## InGaZnO4 (amorphous), O atom (of those within 4 Å) whose 1s level changes most at an O vacancy (charge +2)
HSE06 ΔSCF on r²SCAN geometries results
remark: not checked against measurements; a learned potential made the glass; some sites include a lasting rearrangement of the glass
1σ width of the O 1s core-level shift (CLS) distribution for 64 sites: 0.40 eV

## cubic nickel diphosphide (space group No. 205)
rev-vdW-DF2 results
remark: not checked against measurements
formation energy from the elements (from solid Ni and black phosphorus): -0.43 eV per atom

## gaseous nPrSH, name: 1-propanethiol
binary-encounter-Bethe (BEB) theory on Hartree-Fock orbitals with an ωB97M-V threshold results
peak electron-impact TICS: 12.0 Å²

## one Cl atom replacing one O atom in amorphous In-Ga-Zn oxide (In:Ga:Zn atomic ratio 3:1:1), site mean, EF set to the CBM, μ values = ½E(Cl2) and ½E(O2)
DD-PBE0 results
remark: a learned potential made the glass; not checked against measurements; some sites trap no further electrons
charged-state formation energy (q = +1): 1.76 eV

## regular O site near the interface between amorphous InGa3Zn2O8 and amorphous HfO2 on top of it, 0.7 Å into the amorphous InGa3Zn2O8 from interface 1, total charge +1, reaction: O-H → H on another O, sought towards the channel's middle
DFT (r2SCAN) results
remark: one path at one site in one model; only H's modes are counted, with one too many at the saddle; not checked against measurements
zero-point vibrational energy (ZPVE) correction to the forward barrier height, with H: -0.101 eV
zero-point energy correction to the forward activation energy, with deuterium: -0.071 eV
zero-point shift of the backward barrier, protium: -0.107 eV
zero-point correction to the reverse barrier with deuterium: -0.076 eV
zero-point energy correction to the reaction energy, with hydrogen: 0.006 eV
ZPE correction to the reaction energy (D): 0.004 eV

## unsupported 6-cation-layer HfO2 (001) slab cleaved from the tetragonal P42/nmc phase, 2 adsorbed HCl per face per 25 Å² surface unit cell, indices based on a 3.6 × 3.6 × 5.2 Å unit cell
LDA on r²SCAN+rVV10 geometries results
remark: not checked against measurements; sensitive to the arrangement of H
absolute vacuum-level difference between the two surfaces: 0.00 eV

## adsorbed Mo cluster of size n = 3 on Cu(100), lowest-energy structure found, unreacted with the surface
RPBE results
remark: the same calculation in r2SCAN+rVV10 missed its lab check
energy gain per atom on clustering of isolated adatoms (positive if clustering is favourable): 1.52 eV
binding energy of one atom to the rest of the adsorbed cluster, relative to an isolated adatom (positive if bound): 1.84 eV
E/atom above the bulk metal: 1.95 eV
average energy per atom needed to remove all atoms of the cluster from the surface to vacuum as free atoms: 3.70 eV

## wz-ZnO with a cation-site Be concentration of 4.17%, zero stress, one Zn46Be2O48 special quasirandom structure (SQS)
r²SCAN+rVV10 results
remark: not checked against measurements
electromechanical coupling coefficient k_t²: 8.1 %